Computed values

| Compound | Symmetry | Case | Theory | Remark | Ionization energy [eV] |
|---|---|---|---|---|---|
| BaMgS2 | Pnma | (100) surface, 10.7 Å film | r²SCAN+SOC | - | 5.29 |
| CsYbI3 | Pnma | (0 0 1) surface plane, 12.5 Å film | HSEsol | 4f levels left out | 6.92 |
| InGaAl2O6 | C2/c | (0 0 1) surface plane, 5.2 Å film | WC | - | 6.69 |
| Sr2Ta2O7 | C2/m | (110) surface, 11.2 Å film | HSE12s+SOC | - | 7.31 |
| PdPS | Pbcn | free-standing 2D crystal, 2 layers | r²SCAN+D3(BJ) | - | 5.86 |
| SnGeSi | Imma | (010) surface, 8.4 Å film, hydrogen-capped | r2SCAN | - | 4.15 |
| Nb3TeI7 | P3m1 | sheet, 2 layers | TM | doubtful | 4.25 |
| ordered Ge0.25Si0.75 | I-42d | (1 1 0) surface plane, 7.8 Å film, hydrogen-capped | PBEsol | - | 4.63 |
| K2Pd2CoS4 | Fmmm | (1 1 0) surface plane, 5.3 Å film | HSE06 | - | 3.69 |
| AcScTeO6 | P312 | (11-20) surface, 8.0 Å film | r2SCAN | - | 6.82 |
| VSnPtSe6 | Cm | free-standing 2D crystal, 1 layer | r²SCAN+D3(BJ) | doubtful | 5.55 |
| PbZnTe2 | - | sheet | HISS | doubtful | 6.04 |
| 6H-PbI2 | P3m1 | sheet, 1 layer | rev-vdW-DF2 | - | 6.51 |
| Ba2GeNAs | P21/m | (010) surface, 4.2 Å film | HSE12 | - | 3.40 |
| Na2HOBr | P21/m | (0 1 0) surface plane, 7.4 Å film | r2SCAN | - | 6.02 |
| BaCuBiSe3 | P21/m | (010) surface, 4.2 Å film | HSEsol | - | 4.91 |